According to DFT-HSE06, a Mg–Lu defect pair (Mg_Hf–Lu_Hf) in monoclinic hafnium dioxide (P2_1/c) (remark: the host may rearrange around Lu_Hf–Mg_Hf(0)) has a binding energy (positive if they attract) (between neutral defects) of 0.83 eV.